Simulation summary

With scalar-relativistic MP2, we obtain for an isolated pair of neutral Na and Zr atoms (lowest electronic state found, head-on collision, by centre-of-mass energy) (remark: not checked against measurements) a minimum interatomic separation R_min in a collision at 10 eV of 1.568 Å, a minimum interatomic separation R_min in a collision at 30 eV of 1.277 Å, a minimum interatomic separation R_min in a collision at 100 eV of 0.950 Å, a minimum interatomic separation R_min in a collision at 300 eV of 0.698 Å, a minimum interatomic separation R_min in a collision at 1000 eV of 0.4839 Å and a minimum interatomic separation R_min in a collision at 3000 eV of 0.3155 Å.
With CCSD(T)//ωB97X-D3(BJ), we obtain for the gas-phase dissociative electron attachment e⁻ + Ca(allyl)2 → Ca(allyl) + allyl⁻ (remark: not checked against measurements) a reaction threshold energy from thermochemistry at 0 K of 2.10 eV.
Calculations on the reaction [C4H9S]* + HfCl4 → Cl* + [C4H9S]HfCl3 at a full inhibitor layer of butanethiol (bound by BuSH + OH* → C4H9S* + H2O; 3.0 per nm²) on hydroxylated (1̄11) surface of monoclinic ZrO₂, with 4.5 bridging OH groups per nm² (cell footprint 1.33 nm², gas pressure set to 10 Pa) with transition-state theory on HSE06-D3(BJ)//r²SCAN+rVV10 (remark: not checked against measurements; no saddle was found; the adsorbed product is only the whole precursor, with a bridging ligand; the products lie above the transition state; with estimated vibrations) yield a log10 of the site-normalized net reaction rate in s⁻¹ at 150 °C, with competing channels neglected of -25.2, a log10 of the site-normalized net reaction rate in s⁻¹ at 250 °C, with competing channels neglected of -16.6 and a log10 of the site-normalized net reaction rate in s⁻¹ at 350 °C, with competing channels neglected of -10.8.
With HSE06 (relaxed in HSE06), we obtain for O interstitial in amorphous In-Ga-Zn-O (In:Ga:Zn = 3:1:1) (at a site where it rests at charge 0 as a peroxide ion, with O bonded to In at 2.16 Å, In at 2.19 Å, and O bonded to In at 2.16 Å, In at 2.19 Å, Zn at 2.48 Å, Fermi level at the conduction band minimum, against ½O2) (remark: a learned potential made the glass; not checked against measurements, and a related check on crystals missed; one site in one model) a formation energy in charge state 0 of 0.95 eV, a formation energy in charge state -1 of 0.36 eV and a formation energy in charge state -2 of -0.41 eV.
With PBEsol + Landauer transport, we obtain for the hcp Ru(0001) / Al3-terminated C15 Al2La(111) junction (layers listed bottom to top, 13:3 commensurate supercell, up to 1.1% strain, close-packed directions misaligned by 16° between successive crystals) (remark: the same calculation in r2SCAN missed its lab check on sharp joins of pure metals; an idealized interface) an area-normalized resistance of 2.84 fΩ m², a ⟨R⟩ for electrons impinging from the bottom Ru lead of 85.5 %, a mean electron reflection probability for incidence from the upper Al₂La of 50.6 % and a Landauer–Büttiker conductance per unit area of 0.2401 ×10¹⁵ S/m².
With r2SCAN, we obtain for the CsCl-type NiAl(110) / 12.1 F atoms per nm² / CsCl-type NiAl(110) junction (listed from the bottom up, close-packed rows parallel) (remark: this method missed its lab check; an idealized interface; the parted faces rebuild; it has moments that may be an artifact; a lower structure may exist) a work of separation at the weakest cut of 1.17 J/m^2.
With r²SCAN+rVV10, we obtain for the reaction C5H4N* + H2O → pyridine + OH* at a full inhibitor layer of pyridine (bound by pyridine → C5H4N* + ½ H2; 4.7 per nm²) on bare Cu(111) (1.48 nm² cell) a H–C separation at the saddle point for the bond that forms of 1.43 Å, an O–H separation at the saddle point for the bond that breaks of 1.17 Å, a shorter of the two scissile carbon–copper bond distances at the transition state of 2.46 Å, a carbon–copper distance in the transition state for the longer of the two such bonds broken in the reaction of 3.15 Å, a N–Cu separation at the saddle point for the bond that breaks of 2.01 Å and a lower bound on the imaginary frequency of the transition state of 899 1/cm.
With transition-state theory on r²SCAN+rVV10, we obtain for one NO molecule in a-C:H with a hydrogen content of 36 at.% (simulation cell C₉₆H₅₄) (at the bottleneck of one simulation cell, centered 1.56 Å from the nearest atom of the unperturbed glass, shortest guest–host contact N···H 1.91 Å) (remark: not checked against measurements; the glass is a bond-switching model; the search can miss sites where the gas takes an electron or reacts; the gas reacts beyond the saddle; uncertain by an order of magnitude or more; a real film may be far more permeable) a log₁₀[P/(mol m⁻¹ s⁻¹ Pa⁻¹)] (that cell, dilute gas, 200 °C) of -29.0 and a log₁₀[P/(mol m⁻¹ s⁻¹ Pa⁻¹)] (that cell, dilute gas, 400 °C) of -24.9.
Calculations on the reaction Sn* + F* + SiCl4(g) → SnCl* + SiFCl3(g) at a top Sn atom (originally bonded to 5 O and 1 F) on SnO₂(110) (rutile, fluorinated, F coverage 9.3 nm⁻²) (in-plane supercell area: 1.29 nm2) with rev-vdW-DF2//r²SCAN+rVV10 (remark: not checked against measurements; sensitive to the slab's thickness) yield a ligand-uptake reaction energy of -0.73 eV.
Calculations on Si-H cleavage by H2O(l) in Si(SiH₃)₃-H (cluster model for Si) (model with 3 extra explicit waters, reacting associatively in pure water) with ωB97M-V/SMD//B3LYP-D4 (remark: this method missed its lab check; the change with temperature is unreliable) yield a ΔG‡ at 80 °C (maximum rise in G from the reactants or any prior minimum) of 154.5 kJ/mol, a log10 of the per-bond transition state theory rate in s⁻¹ at 80 °C in pure H2O of -10.0, a ΔG‡ at 160 °C (maximum rise in G from the reactants or any prior minimum) of 168.0 kJ/mol and a log10 of the per-bond transition state theory rate in s⁻¹ at 160 °C in pure H2O of -7.3.
Calculations on Gd-doped layered hexagonal GaN (16.7% of cation sites, layers held flat) (zero stress, one Ga₄₀Gd₈N₄₈ special quasirandom structure (SQS)) with LDA (remark: not checked against measurements) yield an energy relative to the wurtzite phase of 360.8 meV per formula unit.
Calculations on the aqueous cleavage of the Sn-O bond of Sn(CH3)(OH)2-OSn(OH)2CH3 (a cluster model of a tin-oxo resist) by oxalic acid (3 additional explicit waters, etchant concentration 1 mol/L, via initial coordination of the entering group to the metal) with LC-ωPBE-D3(BJ)/SMD//B3LYP-D4 (remark: this method missed its lab check; the metal has fewer neighbors than in many solids, so may react far more easily than its film; the metal may hold too few waters; ωB97M-V's barriers on metals are below measured ones; forms with a further bridge, which can be much lower, were left out) yield a ΔG‡ at 25 °C (maximum rise in G from the reactants or any prior minimum) of 37.6 kJ/mol and a log10 k (Eyring, per bond, k in s⁻¹, 25 °C, 1 M etchant) of 6.2.
With LAK, we obtain for tetragonal Pd₅TlP (P4/mmm) (r2SCAN lattice parameters and atomic positions) an average Fermi velocity of 7.00 ×10⁵ m/s.
With transition-state theory on r²SCAN+rVV10, we obtain for the reaction RuO4 → RuO3* + O* at a full inhibitor layer of trimethoxy(propyl)silane (bound by Si(nPr)(OMe)3 → SiC5H13O2* + CH3O*; 1.7 per nm²), less one molecule per cell, on bare TiN(100) (1.78 nm² cell, gas at 10 Pa) (remark: not checked against measurements; from a constrained structure, not a true saddle; other bonds change too; with estimated vibrations) a log10 of the back-reaction rate constant in s⁻¹ at 250 °C of 5.7.
With ωB97M-V//ωB97X-D3(BJ), we obtain for the gas-phase dissociative ionization e⁻ + SbFBr2 → SbBr2 + F⁺ + 2 e⁻ (remark: not checked against measurements) a reaction threshold energy from thermochemistry at 0 K of 21.93 eV.
Calculations on the reaction O-H* + Ru(EtCp)(NC4H4) → O-Ru(NC4H4)* + EtCpH (Ru(EtCp)(NC4H4) = (ethylcyclopentadienyl)(pyrrolyl)ruthenium) on Cu₂O(100) with 5.6 bridging OH/nm² (model of native copper oxide) (cell footprint 1.43 nm², gas pressure set to 10 Pa) with transition-state theory on optB88-vdW//r²SCAN+rVV10 (remark: r2SCAN+rVV10 missed its lab check on sticking probabilities; a lower path may exist; with estimated vibrations) yield a log10(k/s⁻¹) from the adsorbed state at 250 °C of -5.9.
With LAK, we obtain for CrB-type ZrAl (Cmcm) (relaxed using the r2SCAN functional, a the shortest axis and b the longest) an average Fermi velocity of 5.56 ×10⁵ m/s.
With HSE06 ΔSCF on r²SCAN+rVV10 geometries, we obtain for a Br atom (bonded to Si; Br-Si 2.40 Å; one of 2 alike) of intact adsorbed SiBr4 on non-crystalline Al₂O₃ carrying 7.2 OH per nm² of surface (adsorption density 0.90 nm⁻²) (remark: its lab check passed, but had no case like this; one small patch, and a learned potential made the glass; the surface is metastable, as it has a lower form; at best metastable, as a reacted form is lower) an EB(Br 3d5/2) (adsorbate-free surface E_vac = 0, calibrated to one experimental line) of 73.87 eV.
Calculations on a Ga atom (bonded to 5 O; 3.93 Å from the defect) at interstitial H (charge +1; as a hydroxyl; nearest metals Ga at 2.5 Å, Ga at 2.7 Å, Ga at 2.8 Å, Ga at 2.8 Å and Ga at 2.8 Å) in amorphous Ga2O3 with LAK on r²SCAN geometries (remark: such values missed their lab check; a learned potential made the glass; the sign means little, as η is near 1) yield a ⁷¹Ga quadrupolar coupling constant C_Q of 11.1 MHz.
With LAK on r²SCAN geometries, we obtain for an In atom (neighbours O at 2.10, 2.15, 2.20, 2.21, 2.22 and 2.23 Å; nearest metal In at 3.20 Å; 2.76 Å from the defect) at interstitial H (charge +1; as a hydroxyl; nearest metals In at 2.5 Å, In at 2.5 Å, In at 2.6 Å, In at 2.7 Å and In at 2.8 Å) in a-In₂O₃ (remark: such values missed their lab check, which had only other elements; a learned potential made the glass) a ¹¹⁵In quadrupolar coupling constant C_Q of -122 MHz and an EFG asymmetry parameter η of 0.44.
With PBE0-D3(BJ), we obtain for gaseous AlMe2(CH2tBu) a min. d(Al-C) (central atom–ligand) of 1.958 Å, a r_max(Al–C), central atom to ligand of 1.968 Å, an intrinsic atomic orbital charge on the central Al of 1.14 e and a QTAIM charge on the central Al of 2.29 e.
With rev-vdW-DF2, we obtain for star-C4 adsorbed on Si-terminated TaSi2(10-12) (star-C4: three bare carbon atoms around a fourth) a shortest adsorbate-to-substrate C–Si bond distance of 1.80 Å, a shortest adsorbate-to-substrate C–Ta bond distance of 2.20 Å and a maximum C–C bond distance in the adsorbate of 1.50 Å.
With r2SCAN, we obtain for an O atom (bonded to 3 In and 1 Zn; 3.44 Å from the defect) at interstitial H (charge +1; as a hydroxyl; nearest metals Zn at 2.4 Å, Zn at 2.6 Å, Zn at 2.6 Å, In at 2.7 Å and Zn at 2.8 Å) in a-InZnO (In:Zn = 1:2) (remark: not checked against measurements; a learned potential made the glass; without the cell's charged background, about 0.2 eV higher per unit of positive charge; with the core hole its sign may differ) an initial-state O 1s binding energy relative to the average for oxygen in the defect-free film of 0.12 eV and a change in the atom's initial-state O 1s binding energy on introducing the defect of -0.06 eV.
With HSE06 ΔSCF, we obtain for an O atom (bonded to 1 Si at 1.63 Å and 2 Hf at 2.20 to 2.26 Å; 2.9 Å from the defect's centre; 0.4 Å into the amorphous SiO2 from the SiO2/HfO2 interface nearest the channel's lower face) at interstitial O (charge -2; 0.8 Å into the amorphous HfO2 from the SiO2/HfO2 interface nearest the channel's lower face) in a stack of film of HfO₂ on SiO₂-covered Si(110) (remark: atoms' shifts narrowly missed their lab check; one small model of the interface; includes a wider rearrangement of the stack) an O 1s core-level shift (CLS) referenced to the same atom in the defect-free cell of -1.00 eV.
Calculations on Zn and Hf co-doped wurtzite Al₀.₆₇Sc₀.₃₃N (4.17% and 4.17% of cation sites, respectively) (zero stress, one Al₂₈Sc₁₆Hf₂Zn₂N₄₈ special quasirandom structure (SQS)) with HSE06 (remark: this method missed its lab check) yield a computed E_gap (counting any defect levels) of 4.07 eV.
Calculations on an In atom (neighbours O at 2.05, 2.07, 2.17, 2.20 and 2.22 Å; nearest metal Zn at 2.92 Å; 2.39 Å from the defect) at an O vacancy (charge +2; the missing O was bonded to 1 In and 3 Zn; nearest metals Zn at 2.0 Å, Zn at 2.0 Å, Zn at 2.3 Å, In at 2.4 Å and In at 3.3 Å) in amorphous In-Ga-Zn oxide (In:Ga:Zn = 1:1:2) with LAK ΔSCF on r²SCAN geometries (remark: not checked against measurements; a learned potential made the glass; includes a lasting rearrangement of the glass; without the cell's charged background, about 0.2 eV higher per unit of positive charge) yield an In 3d chemical shift in binding energy, referenced to the average of all In sites in the defect-free film of 0.43 eV.
With rev-vdW-DF2, we obtain for CH3F adsorbed on Si-terminated CoSi2(111) a d_C–H of the adsorbed species of 1.10 Å and a d_C–F of the adsorbed species of 1.41 Å.
With r²SCAN+rVV10, we obtain for the band of the Si-O stretch of OH bonded to Hf and Si (mixed with the motion of the slab's own bonds; one mode per cell) at the reacting site after the step O-H* + Hf(NEtMe)4 → O-Hf(NEtMe)3* + HNEtMe on α-cristobalite SiO₂(101) surface with 4.9 single silanol groups per nm² (slab model with a cell area of 1.6 nm²) (remark: not checked against measurements; the product may have lower forms) an infrared band strength per cell for out-of-plane polarisation of 100 km/mol.
With r²SCAN+rVV10, we obtain for a parallel bilayer of GaS on H-MoTe2 sliding from AbA BccB to AbA CaaC stacking (sites lettered from the bottom, anions in capitals, strained to a common lattice) (remark: not checked against measurements) an in-plane lattice constant of 3.557 Å, a biaxial strain of the H-MoTe2 layer of 0.59 %, a biaxial lattice strain on GaS of -0.54 %, a change in the electrostatic potential jump, upper minus lower vacuum of 52.3 mV, an out-of-plane 2D switchable polarisation (magnitude of ΔPz/2) of 0.231 pC/m and an interlayer binding energy (in AbA BccB stacking) of 17.89 meV/Å².
Calculations on CH₃N(C)CH₂* + O* -> CH₃N(C)CH* + OH* on Ru (0001) with optB88-vdW//rev-vdW-DF2 (remark: not checked against measurements) yield a ΔE_rxn (species adsorbed separately) of 0.78 eV.
With PBEsol, we obtain for the band of the twist of NH2 bonded to Al and Hf (mixed with the bend of NH bonded to three Al; wag of NH2 bonded to Al and Hf; one mode per cell) at the reacting site after the step N-H* + HfCl4 → N-HfCl3* + HCl on AlN(101̄0) passivated with one NH₂ group on every outermost Al and one H atom on every outermost N (slab model with a cell area of 0.9 nm²) (remark: the product may have lower forms) a harmonic frequency of 830 1/cm.
Calculations on CuAl (C2/m) (0.2 at.% excess Cu, cell with β = 125°) with r²SCAN + transition-state theory with r²SCAN vibrations (remark: this method missed its lab check on diffusion in compounds; leaves out a mechanism that could be faster; a lower path may exist) yield an Arrhenius activation energy of the b-axis net-transport diffusion coefficient (not the tracer one) of Cu at 300 °C of 1.71 eV, a log10 of the mass-transport (non-tracer) diffusion coefficient of Cu along the b axis in cm²/s at 100 °C of -25.2, a log10 of the mass-transport (non-tracer) diffusion coefficient of Cu along the b axis in cm²/s at 300 °C of -17.2, a log10 of the mass-transport (non-tracer) diffusion coefficient of Cu along the b axis in cm²/s at 400 °C of -14.9, a D0 of Cu for net transport (not tracer), ∥ b of 0.007 cm²/s and a ΔV* for Cu diffusion ∥ b (net transport, not tracer) of -0.04 atomic volumes.